At the r2SCAN level, BaSnGe3 [I4mm] shows a net magnetization of 0.00 μ_B/atom. At the r2SCAN level, Cu3PS4 [I-42m] shows a net magnetization of 0.00 μ_B/atom. At the r2SCAN level, dimanganese arsenide [No. 129] (remark: the magnetic order is undecided) shows a net magnetization of 0.00 μ_B/atom. According to r2SCAN+rVV10, AuFeSe₂ [No. 122] (remark: the magnetic order is undecided) has a net magnetization of 0.00 μ_B/atom. At the PBEsol level, Be₂SrSi₂ [No. 139] shows a net magnetization of 0.00 μ_B/atom. According to r2SCAN, Pb₂B₂O₅ [No. 15] has a net magnetization of 0.00 μ_B/atom. At the r2SCAN+rVV10 level, Li5Pt2 [Cmmm] shows a net magnetization of 0.00 μ_B/atom. According to PBEsol, PbTh₃Sb₂ [No. 164] has a net magnetization of 0.00 μ_B/atom. At the r2SCAN+rVV10 level, GdCsS₄ [No. 125] shows a net magnetization of 0.00 μ_B/atom. According to r2SCAN, calcium tellurite [No. 62] has a net magnetization of 0.00 μ_B/atom. According to HSE06, GaCaSiN₃ [No. 9] has a net magnetization of 0.00 μ_B/atom. At the r2SCAN level, C15 LaMg2 [Fd-3m] shows a net magnetization of 0.00 μ_B/atom. According to r2SCAN, Cu₃Ge₄As₇ [No. 5] has a net magnetization of 0.00 μ_B/atom. According to r2SCAN, FeScSb [No. 216] (remark: the magnetic order is undecided) has a net magnetization of 0.00 μ_B/atom. At the r2SCAN level, NpLa₄S₅ [No. 87] shows a net magnetization of 0.00 μ_B/atom. According to r2SCAN, ZnAu₂Hf [No. 225] has a net magnetization of 0.00 μ_B/atom. According to r2SCAN, SnTl₂CuRh₂ [No. 65] has a net magnetization of 0.00 μ_B/atom. According to PBEsol, LiLu2Ir [Fm-3m] has a net magnetization of 0.00 μ_B/atom. At the r2SCAN level, CdS [Pm-3n] shows a net magnetization of 0.00 μ_B/atom. At the PBEsol level, antifluorite Be2B [Fm-3m] shows a net magnetization of 0.00 μ_B/atom. According to r2SCAN, LaLi₂SbTe₄ [No. 5] has a net magnetization of 0.00 μ_B/atom. According to r2SCAN, CuCaSb [No. 194] has a net magnetization of 0.00 μ_B/atom. At the r2SCAN+rVV10 level, AuTlTe [No. 194] shows a net magnetization of 0.00 μ_B/atom. At the r2SCAN+rVV10 level, Th₃La [No. 221] shows a net magnetization of 0.00 μ_B/atom. According to r2SCAN, Al₃Ca₂Li [No. 166] has a net magnetization of 0.00 μ_B/atom. At the r2SCAN level, Tl2In2Te3 [R-3m] shows a net magnetization of 0.00 μ_B/atom. According to r2SCAN, antimonyl iodide [No. 4] has a net magnetization of 0.00 μ_B/atom. According to r2SCAN, Zn₂KSb₂ [No. 139] has a net magnetization of 0.00 μ_B/atom. According to r2SCAN+rVV10, InPd₂Se₃ [No. 164] has a net magnetization of 0.00 μ_B/atom. At the HSE06 level, Hg2Te3O8 [C2/c] shows a net magnetization of 0.00 μ_B/atom. At the r2SCAN level, CaSr₃Sb₂O [No. 71] shows a net magnetization of 0.00 μ_B/atom. According to r2SCAN+rVV10, ZnPO₃I [No. 4] has a net magnetization of 0.00 μ_B/atom.